DFT results

According to DFT-LDA, triclinic C2H7N3O2 (space group No. 2) (at 4 GPa) has a hole mass (harmonic mean over directions) of 2.584 m_e.
At the r2SCAN meta-GGA level, CaTiP2O8 (space group C2/m) (remark: doubtful) shows a hole mass (harmonic mean over directions) of 3.520 m_e.
According to r2SCAN+SOC, trigonal Fr3HCl2 (space group No. 164) (remark: doubtful) has a hole mass (harmonic mean over directions) of 7.633 m_e.
At the revTPSS level, trigonal ZrSnPtS6 (space group No. 156) (-0.5% biaxial strain parallel to (0001)) shows a hole mass (harmonic mean over directions) of 1.663 m_e.
At the GGA-PBEsol level, monoclinic Sr3MoO6 (space group No. 14) (remark: doubtful) shows a hole mass (harmonic mean over directions) of 4.082 m_e.
According to rev-vdW-DF2, monoclinic TlH2N (space group No. 11) (+1% biaxial strain parallel to (001)) (remark: doubtful: a label or description may not fit the structure that was computed) has a hole mass (harmonic mean over directions) of 0.825 m_e, an energy relative to the unstrained cell of 0.022 meV/atom and a mean in-plane stress, positive in tension of 0.299 GPa.
At the TASK level, tetragonal AlB4N5 (space group No. 82) (ε_[001] = +1.5%, uniaxial) shows a hole mass (harmonic mean over directions) of 0.577 m_e.
At the r2SCAN+D3(BJ) level, orthorhombic CI3F (space group No. 62) (at 1.5 GPa) (remark: doubtful) shows a hole mass (harmonic mean over directions) of 0.982 m_e.